| formula | symmetry | system | method | remark | substitution energy [eV] |
|---|---|---|---|---|---|
| Al3NP2 | Imm2 | C substituting for N, 1 in 9 | GGA-PBEsol | doubtful | 2.87 |
| Na2CdGeSe4 | #82 | point defect Ga_Ge, on 1 of 4 sublattice sites | PET-OMat-S+D3(BJ) (machine-learned potential) | - | -0.23 |
| YScN2 | #10 | point defect P_N (site 2 of 4), on 1 of 12 sublattice sites | MACE-MPA-0 (machine-learned potential) | - | 2.17 |
| TaPt9Cu2 | P4/mmm | Nb substituting for Ta, 1 in 4 | r²SCAN+D3(BJ)-ATM | - | 0.20 |
| Ta2Fe3Ni | #166 | point defect Mo_Ta, on 1 of 8 sublattice sites | r²SCAN | doubtful: it includes the strain energy of another functional's geometry | 0.72 |
| Cd6S4SeTe | P1 | In substituting for Cd (next to 2 S, 1 Se and 1 Te), 1 in 12 | mBEEF | doubtful: it includes the strain energy of another functional's geometry | 1.03 |
| In3Ga2P4As | Cm | Pb substituting for Ga (site 2 of 2), 1 in 6 | r²SCAN | doubtful | 1.77 |
| Ru2B3 | #194 | point defect Pd_Ru, on 1 of 16 sublattice sites | PET-OMat-S (machine-learned potential) | - | 1.87 |
| CaRh2 | #227 | point defect Ta_Ca, on 1 of 8 sublattice sites | GGA-PBEsol | doubtful | 0.56 |
| Sr3Ca5 | #65 | point defect Na_Ca (site 2 of 3), on 1 of 20 sublattice sites | optB88-vdW | doubtful: it includes the strain energy of another functional's geometry | 0.00 |
| CuAlSTe | #24 | point defect Cd_Al, on 1 of 8 sublattice sites | r²SCAN | - | 1.04 |
| Ag2CuAl4 | #160 | point defect Pb_Al (next to 3 Ag, 6 Al and 3 Cu), on 1 of 16 sublattice sites | MACE-MPA-0 (machine-learned potential) | - | 1.25 |
| YVO4 | I41/amd | Pb substituting for V, 1 in 6 | GGA-PBEsol | - | 9.54 |
| CaP | #189 | point defect Te_P (site 1 of 2), on 1 of 18 sublattice sites | optB86b-vdW | doubtful: it includes the strain energy of another functional's geometry | 0.56 |
| Cu2ZnGeTe4 | I-42m | Mn substituting for Ge, 1 in 4 | r²SCAN | - | -0.60 |
| HfSnPt2Se8 | P2/m | Fe substituting for Pt (site 2 of 2), 1 in 4 | MS2 | doubtful: it includes the strain energy of another functional's geometry | 0.35 |
| ZnO2 | #205 | point defect Cd_Zn, on 1 of 16 sublattice sites | DFT-LDA | doubtful: it includes the strain energy of another functional's geometry | 1.28 |
| Co7Al | #225 | point defect Ir_Co (next to 12 Co), on 1 of 28 sublattice sites | GGA-PBEsol | - | -0.29 |
| TaNiGa | #157 | point defect Sn_Ga, on 1 of 9 sublattice sites | SG4 | doubtful: it includes the strain energy of another functional's geometry | 0.95 |
| Ga6N3P2As | Pm | Zn substituting for Ga (site 4 of 6), 1 in 12 | GGA-PBEsol | - | 0.41 |
| AgGaTe2 | I-42d | P substituting for Ga, 1 in 8 | SevenNet-l3i5+D3(BJ) (machine-learned potential) | - | 1.61 |
| WVS2Te2 | #187 | point defect Sb_V, on 1 of 4 sublattice sites | PET-OMat-S (machine-learned potential) | doubtful: it includes the strain energy of another functional's geometry | 3.17 |
| PtPd2Al | #69 | point defect Ni_Al, on 1 of 8 sublattice sites | GGA-PBEsol | - | 3.17 |
| Rb2MgCdF6 | Fm-3m | Hg substituting for Cd, 1 in 4 | r²SCAN+D4 | - | 2.77 |